## electron-impact fragmentation of HfCl4(CO) gas into the anion HfCl4⁻ and the cation CO⁺
B2GP-PLYP-D3(BJ)//ωB97X-D3(BJ) results
remark: not checked against measurements
thermochemical threshold E_th(0 K): 13.24 eV

## second transition state in the aqueous cleavage of the Si-N bond of Si(NH2)3-N(CH3)SiH3 (a cluster model of SiCN) by acid hydrolysis with H3O⁺, 3 further explicit waters, etchant at 1 mol/L, associative path; at this point: H transfer
ωB97M-V/SMD//B3LYP-D4 results
Wiberg bond index of the Si–N bond to the leaving group: 0.67
IAO net charge q(Si) of the central atom: 1.70 e
intrinsic atomic orbital (IAO) charge of the departing nitrogen: -1.01 e

## Si3Ge (space group P-4m2) with 12.5% of the Ge atoms replaced by C (1.5×10²¹ cm⁻³), ordered alloy phase, periodic dopants in the neutral charge state, undoped r2SCAN lattice vectors, spin-orbit effects omitted
r2SCAN results
remark: not checked against measurements
energy of the conduction valley at 0.33 of the way from Γ to Z relative to the band edge (undoped host): 0.189 eV
change on doping in the energy of the conduction valley at 0.33 of the way from Γ to Z relative to the band edge: -0.003 eV

## charge-compensated La/Ti co-doped polar orthorhombic Hf0.5Zr0.5O2 (Pca2_1) with La on 6.25% and Ti on 3.12% of cation sites and vacancies on 1.56% of O sites, cell and ions relaxed to zero stress, single Zr15Hf14La2TiO63 SQS cell
LDA results
remark: not checked against measurements
average ion-clamped dielectric constant ε_∞: 5.37

## clean W(110) surface, Mo(CO)6 adsorbed on a full inhibitor layer of acetylacetone (enol) (bound by Hacac → C5H7O2* + ½ H2; 2.7 per nm²), less one molecule per cell,, 1.48 nm² of surface per supercell
rev-vdW-DF2//r²SCAN+rVV10 results
remark: not checked against measurements; the adsorbed molecule has taken so much charge that it has all but reacted
E_ads of the molecule (negative = bound): -4.81 eV

## reaction Si(CH3)2(N(C(CH3)(NCH3))(CH3))* → Me-amd* + Si(CH3)2* on Ir(111), Me-amd: N,N'-dimethylacetamidinate
RPBE//rev-vdW-DF2 results
activation barrier relative to the adsorbed reactant: 0.31 eV

## cubic elemental tantalum in Im-3m, cubic, free-standing [111] nanowire (d = 1.24 nm), 19 atoms/cell
PBEsol on rescaled r²SCAN geometries results
remark: functionals differ widely on its moments
maximum atomic magnetic moment: 0.00 μ_B

## gas-phase dissociation GeMe3(CH2tBu) → GeMe2(CH2tBu) + CH3
r²SCAN-D4//ωB97X-D3(BJ) results
remark: not checked against measurements
BDE at 0 K: 3.10 eV

## RhCl2(ads) → RhCl(ads) + Cl(ads) on Si-terminated RhSi(011) (MnP type, axes b < a < c)
rev-vdW-DF2 results
remark: this method puts whole depositions too far uphill
reaction energy E_rxn, non-interacting separate adsorbates: -0.42 eV

## transition state in the aqueous cleavage of the Ge-H bond of GeH(GeH3)F-H (a cluster model of germanium) by HF2⁻, 3 further explicit waters, etchant at 1 mol/L, direct path with no adduct; at this point: Ge-F forms, Ge-O forms, Ge-H breaks and 2 H transfers
ωB97M-V/SMD//B3LYP-D4 results
Wiberg bond index of the Ge–H bond to the leaving group: 0.32
IAO net charge q(Ge) of the central atom: 0.98 e
intrinsic atomic orbital (IAO) charge of the departing hydrogen: -0.23 e
Wiberg index of the developing Ge···F bond: 0.41

## gas-phase reaction Si(SiH3)(NMe2)3 → Si(NMe2)3 + SiH3
ωB97M-V//PBE0-D3(BJ) results
bond-breaking enthalpy at 298 K: 331.3 kJ mol⁻¹
reaction free energy at 298 K and 1 bar: 280 kJ mol⁻¹
reaction free energy at 500 K and 1 bar: 245 kJ mol⁻¹
reaction free energy at 700 K and 1 bar: 211 kJ mol⁻¹

## SO2 adsorbate on a clean NiSi(010) substrate, space group Pnma (No. 62, standard setting), b shortest, molecular adsorption, coverage 0.89 nm⁻²
r²SCAN+rVV10 results
remark: the thin slab distorts; the surface is metastable, as it has a lower form
Bader charge on the adsorbate (net, positive for electron loss): -1.55 e
adsorbate-induced work function change: 0.09 eV

## single Ir atom on unsupported 1H-phase WSe2 monolayer with one substitutional O at an upper-face Se site
rev-vdW-DF2 on r²SCAN+rVV10 geometries results
remark: not checked against measurements; the saddle is unconfirmed; a trap on the path costs more to leave; from below, a trap on the path costs more to leave
energy barrier for penetration through the sheet from above, measured from the landing site: 1.42 eV
penetration barrier from below, relative to the landing site: 1.68 eV

## O-site F dopant in a-In2O3, on a fourfold-coordinated O site with In neighbors at 2.12, 2.13, 2.26 and 2.36 Å in the defect-free host
r2SCAN results
remark: a learned potential made the glass; not checked against measurements; one site in one model
ΔE_rxn of O vacancy filling (½F2 reference, charge 0 → +1, E_F = E_C, negative when favored): -5.09 eV
ΔE_rxn of O vacancy filling (½F2 reference, charge +2 → +1, E_F = E_C, negative when favored): -4.36 eV

## gallium mononitride, complex formed by an arsenic atom occupying a nitrogen lattice site and a nitrogen monovacancy, 0 charge state, S = 1/2, symmetry close to Cs
r²SCAN on HSE06 geometries results
total net spin on arsenic atoms: 0.00 electrons
total net spin on gallium atoms: 0.62 electrons
total net spin on nitrogen atoms: 0.38 electrons

## Si-terminated CoSi2(111) with subsurface interstitial S, areal sulfur concentration 2.0 nm⁻², lowest-energy configuration with the atom in the first 2.58 Å below the surface
rev-vdW-DF2 results
remark: this method missed its lab check on pure metals; the thin clean slab is slightly more stable with its upper planes slid; metastable, as a structure with a displaced host atom lies over 1 eV lower
absorption energy (S referenced to gas-phase H2S − H2, negative = exothermic): 3.15 eV
energy relative to the adsorbed state S*: 4.29 eV